Compound	Symmetry	System	expt.	Method	Remark	Calculated bandgap energy [eV]
AsBiCaO$_6$	P312	biaxially strained by +0.5% in the (11-20) plane	-	RS-DDH	-	3.99
Mg$_5$O$_6$Zn	P-6m2	biaxially strained by -1% in the (11-20) plane	-	LAK	-	3.50
AgCdCuSe$_2$SiTe$_2$	P1	-	-	PBEsol0	-	1.92
S$_2$Sb$_2$Te	R-3m	biaxially strained by +1.5% in the (0001) plane	-	r2SCAN+D3(BJ)	-	0.77
rutile tin(IV) oxide	P4$_2$/mnm	-	band gap 3.5 eV (n-type electrode)	TM	-	1.11
BaSr2O3	Immm	-	-	MS0	-	2.84
BaO$_8$PdV$_2$	P-3	biaxially strained by -1% in the (11-20) plane	-	r2SCAN meta-GGA	-	2.08
Cd$_5$S$_2$Se$_2$Te	R3m	-	-	HISS	-	0.00
Sn2TiS3Se3	P3m1	at 1 GPa	-	DFT-LDA	doubtful: the gap is so narrow that the bands may be crossed or inverted	0.12
ordered Hg$_{0.5}$Mg$_{0.5}$Se	Pmc2$_1$	-	-	MS2	-	1.05
KLiNaSb	R3m	with the lattice vectors of KNaLiAs	-	DFT-LDA	doubtful: so small a gap may close between the k-points	0.07
AlGaO$_8$Sb$_2$	P2	biaxially strained by -0.5% in the (001) plane	-	r2SCAN meta-GGA	-	2.70
CuLa$_3$Se$_7$Sn	P6$_3$	-3% strain applied along the [11-20] axis	-	RS-DDH	-	2.05
chalcopyrite cadmium germanium diarsenide	-	-	band gap 0.52 eV (298 K)	HSE06 hybrid DFT	-	0.43
Nb3Rh	Pm-3n	+0.75% biaxial strain in the (001) plane	unstrained Nb3Rh (A15, Pm-3n): band gap 0 eV (a metal, no gap)	r2SCAN+SOC	-	0.00
Au$_4$La	I4/mmm	-	-	HSE12	-	0.00
Mg$_3$Se$_2$Te$_3$Zn$_2$	R3m	-	-	DD-RSH-CAM	-	2.41
C$_3$HfNb$_2$	Immm	with the lattice vectors of Nb$_2$TiC$_3$	-	HSE06 hybrid DFT	-	0.00
Al$_2$Ti$_5$	C2/m	at 6 gigapascals	-	DFT-LDA	-	0.00
calcia (CaO)	-	-	band gap 6.9 eV (direct, optical)	HSE12s	-	5.66
trigonal elemental selenium	P3$_1$21	biaxially strained by -2% in the (10-10) plane	unstrained Se (P3121): band gap 1.8 eV (298 K)	PBEsol+D3(BJ)	-	0.27
ordered Mg$_{0.75}$Cd$_{0.25}$S	Cmmm	-	-	HSE06 hybrid DFT	-	2.53
TiRhAl2	P4/mmm	-	-	WC	-	0.00
PdTe$_5$	Cmmm	at 1.5 gigapascals	-	HSE06 hybrid DFT	-	0.00